Computed values

| Crystal | Space group | Functional | Computed energy gap [eV] |
|---|---|---|---|
| cesium plutonium chloride (Cs3PuCl7) | Cm, No. 8 | r2SCAN+rVV10 | 1.1 |
| thallium mercury neptunium iodide (Tl2HgNpI6) | R3, No. 146 | hybrid DFT (HSE06) | 1.5 |
| NaLiCl2 | P4/mmm | hybrid DFT (HSE06) | 7.0 |
| AgYTe2O8 | I-4, No. 82 | hybrid DFT (HSE06) | 2.1 |
| barium bismuth oxide (Ba6Bi6O17) | Immm, No. 71 | DFT (r2SCAN) | 0.0 |
| rubidium lanthanum cerium sulfide (Rb3La2CeS6) | C2/m, No. 12 | hybrid DFT (HSE06) | 3.0 |
| bismuth rhodium telluride (BiRh2Te3) | P-3m1, No. 164 | hybrid DFT (HSE06) | 0.0 |
| scandium silver silicide (ScAgSi) | Pnma, No. 62 | hybrid DFT (HSE06) | 0.0 |